{"compound": "scission of SiH3CH2CHCH2* into SiH2CH2CHCH2* and H* on the (100) face of the δ phase of Ni2Si terminated by Ni (axes b < a < c)", "method": "rev-vdW-DF2", "remark": "this method missed its lab check; it probably has a faster way to split", "forward activation barrier from the adsorbed reactant [eV]": 0.02, "transition-state level on the energy profile, with the gas-phase reactant as zero [eV]": -2.76}
{"compound": "the reaction CH3NH2* → CH3* + NH2* on Ni/Si-terminated NiSi(111)", "method": "rev-vdW-DF2", "remark": "this method missed its lab check", "forward activation barrier from the adsorbed reactant [eV]": 1.76, "transition-state level on the energy profile, with the gas-phase reactant as zero [eV]": 0.29}
{"compound": "the reaction RuO(C2H5)F3* → RuO(C2H4)F3* + H* on Ru(0001)", "method": "optB88-vdW//rev-vdW-DF2", "remark": "the same calculation in rev-vdW-DF2 missed its lab check", "forward activation barrier from the adsorbed reactant [eV]": 0.87}
{"compound": "elementary step CH3CHOH* + * → CH3COH* + H* on Rh(111)", "method": "RPBE//rev-vdW-DF2", "forward activation barrier from the adsorbed reactant [eV]": 0.50}
{"compound": "the reaction SiH2Br* → SiH2* + Br* on Si-terminated Mo3Si(110)", "method": "r²SCAN+rVV10//rev-vdW-DF2", "remark": "the same calculation in rev-vdW-DF2 missed its lab check", "forward activation barrier from the adsorbed reactant [eV]": 0.03}
{"compound": "hydrogen atom transfer from adsorbed 1,3-cyclohexadiene to the Mo(110) surface to leave the adsorbed CH2CHCHCHCHCH ring", "system": "chd: 1,3-cyclohexadiene", "method": "rev-vdW-DF2", "remark": "this method missed its lab check", "forward activation barrier from the adsorbed reactant [eV]": 0.24, "transition-state level on the energy profile, with the gas-phase reactant as zero [eV]": -2.43}
{"compound": "the reaction Ni(PF3)3* → Ni(PF3)2* + PF3* on Al/Ni-terminated NiAl(110)", "method": "r²SCAN+rVV10//rev-vdW-DF2", "remark": "the same calculation in rev-vdW-DF2 missed its lab check; an earlier saddle may be higher", "forward activation barrier from the adsorbed reactant [eV]": 0.21}
{"compound": "elementary step Ir(CH2CHCHCH2)* + * → Ir* + CH2CHCHCH2* on Ir(111)", "method": "optB88-vdW//rev-vdW-DF2", "remark": "the same calculation in rev-vdW-DF2 missed its lab check", "forward activation barrier from the adsorbed reactant [eV]": 1.10}
{"compound": "Mo(NH)(CO)* → Mo(CO)* + NH* on the Mo/N-terminated β-Mo2N(001) surface", "method": "rev-vdW-DF2", "remark": "this method missed its lab check", "forward activation barrier from the adsorbed reactant [eV]": 0.92}
{"compound": "elementary step CH3CH(CH3)OH* + * → CH3CH(CH2)OH* + H* on Co(0001)", "method": "r²SCAN+rVV10//rev-vdW-DF2", "remark": "the same calculation in rev-vdW-DF2 missed its lab check", "forward activation barrier from the adsorbed reactant [eV]": 0.95, "transition-state level on the energy profile, with the gas-phase reactant as zero [eV]": 0.10}
{"compound": "splitting of Ir(CH3)F5* into IrF5* + CH3* on the mixed aluminum/iridium-terminated IrAl(110) surface", "method": "r²SCAN+rVV10//rev-vdW-DF2", "remark": "the same calculation in rev-vdW-DF2 missed its lab check; only an estimate, as no saddle converged", "forward activation barrier from the adsorbed reactant [eV]": 1.28}
{"compound": "CH3Br* dissociation to CH3* + Br* on the TiN(100) surface exposing both N and Ti", "method": "r²SCAN+rVV10//rev-vdW-DF2", "remark": "the same calculation in rev-vdW-DF2 missed its lab check", "forward activation barrier from the adsorbed reactant [eV]": 0.14, "transition-state level on the energy profile, with the gas-phase reactant as zero [eV]": -0.44}
{"compound": "the reaction CH3NH* → CH2NH* + H* on Si-terminated C54-TiSi2(111)", "method": "r²SCAN+rVV10//rev-vdW-DF2", "remark": "the same calculation in rev-vdW-DF2 missed its lab check", "forward activation barrier from the adsorbed reactant [eV]": 1.37}
{"compound": "reaction TaCp(CO)3* → TaCp(CO)2* + CO* on Si-terminated TaSi2(10-12)", "method": "optB88-vdW//rev-vdW-DF2", "remark": "the same calculation in rev-vdW-DF2 missed its lab check; the surface itself rearranges; the barrier may be far too high, as the path may not begin at the reactant's lowest pose; an earlier saddle may be higher", "forward activation barrier from the adsorbed reactant [eV]": 0.82}
{"compound": "splitting of AlH(CH3)2Cl* into AlH(CH3)Cl* + CH3* on the mixed aluminum/scandium-terminated Al3Sc(111) surface", "method": "optB88-vdW//rev-vdW-DF2", "remark": "the same calculation in rev-vdW-DF2 missed its lab check", "forward activation barrier from the adsorbed reactant [eV]": 0.92}
{"compound": "reaction SiClOH* → OH* + SiCl* on Mo/Si-terminated tetragonal MoSi2(110)", "method": "optB88-vdW//rev-vdW-DF2", "remark": "the same calculation in rev-vdW-DF2 missed its lab check", "forward activation barrier from the adsorbed reactant [eV]": 0.89}
{"compound": "cleavage of chlorine from surface-bound AlCl3, with AlCl2 and Cl both staying adsorbed, on Al3Ti(110) terminated by aluminum", "method": "rev-vdW-DF2", "remark": "this method missed its lab check", "forward activation barrier from the adsorbed reactant [eV]": 0.24, "transition-state level on the energy profile, with the gas-phase reactant as zero [eV]": -1.82}
{"compound": "splitting of Hf(NH)Cl3* into HfCl3* + NH* on the mixed hafnium/nitrogen-terminated HfN(100) surface", "method": "r²SCAN+rVV10//rev-vdW-DF2", "remark": "the same calculation in rev-vdW-DF2 missed its lab check; only an estimate, as no saddle converged", "forward activation barrier from the adsorbed reactant [eV]": 2.56}
{"compound": "the reaction SiBr3Cl* → SiBr2Cl* + Br* on Si-terminated NbSi2(10-12)", "method": "r²SCAN+rVV10//rev-vdW-DF2", "remark": "the same calculation in rev-vdW-DF2 missed its lab check", "forward activation barrier from the adsorbed reactant [eV]": 0.37, "transition-state level on the energy profile, with the gas-phase reactant as zero [eV]": -0.14}
{"compound": "surface reaction Si3H8(ads) → SiH3SiH2SiH2(ads) + H(ads) on ScSi(010) with mixed Sc/Si termination (c < a < b)", "method": "RPBE//rev-vdW-DF2", "remark": "it probably has a faster way to split", "forward activation barrier from the adsorbed reactant [eV]": 0.09, "transition-state level on the energy profile, with the gas-phase reactant as zero [eV]": -0.86}
{"compound": "decomposition PH3* → PH2* + H* over Si-terminated IrSi(011), indexed with b < a < c", "method": "r²SCAN+rVV10//rev-vdW-DF2", "remark": "the same calculation in rev-vdW-DF2 missed its lab check; the saddle has no imaginary mode on a rigid slab", "forward activation barrier from the adsorbed reactant [eV]": 0.26, "transition-state level on the energy profile, with the gas-phase reactant as zero [eV]": -1.21}
{"compound": "the reaction Al(CH3CH(CH2)CH3)(CH3)* → Al(CH3CH(CH2)CH3)* + CH3* on Al-terminated γ-TiAl(110)", "method": "optB88-vdW//rev-vdW-DF2", "remark": "the same calculation in rev-vdW-DF2 missed its lab check", "forward activation barrier from the adsorbed reactant [eV]": 0.06}
{"compound": "the reaction Ru(tmm)(CO)* → Ru(tmm)* + CO* on Al-terminated RuAl(100)", "system": "tmm: trimethylenemethane", "method": "optB88-vdW//rev-vdW-DF2", "remark": "the same calculation in rev-vdW-DF2 missed its lab check", "forward activation barrier from the adsorbed reactant [eV]": 1.47}
{"compound": "elementary step CH3C(N)NC(CH2)CH2O* + * → CH3C(N)NC(CH2)CHO* + H* on Cu(111)", "method": "rev-vdW-DF2", "remark": "this method missed its lab check", "forward activation barrier from the adsorbed reactant [eV]": 0.89}